{"formula": "free-standing (011) slab of polar orthorhombic (Pca21) Hf₀.₅Zr₀.₅O₂ with 8 cation layers", "case": "polar axis c, Hf and Zr in alternate planes, with 2 × (F⁻ added on the positive face and O replaced by F on the negative face) per 37 Å² cell, faces named by its polarization as cut", "xc": "LDA on r2SCAN+rVV10 geometries", "remark": "not checked against measurements; the film left that phase as it relaxed, and what it became depends on the search; rough, as the bare film leaves this phase", "reaction energy ΔEr of the bare film with HF, releasing H₂O, per pair of charges placed on the faces (negative if exothermic) [eV]": -1.987}
{"formula": "a free-standing (001) film of 6 cation layers cut from polar orthorhombic (Pca21) ZrO2", "case": "polar axis c, with 2 H2O taken up on each face and 1 × (H⁺ taken off on the positive face and H⁺ added on the negative face) per 27 Å² cell", "xc": "HSE06 on r2SCAN+rVV10 geometries", "remark": "not checked against measurements; rough, as the bare film leaves this phase", "H₂O adsorption energy per cell relative to the bare film (negative = favorable) [eV]": -5.201}
{"formula": "free-standing (100) slab of polar orthorhombic (Pca21) HfO₂ with 2 cation layers", "case": "c-axis polarization, 2 H₂O added to each side of the slab, in-plane cell area 25 Å²", "xc": "PBEsol on r2SCAN+rVV10 geometries", "remark": "the same calculation in r2SCAN+rVV10 missed its lab check; rough, as the bare film leaves this phase", "mean H₂O uptake energy per molecule, relative to the adsorbate-free film (negative if downhill) [eV]": -1.254}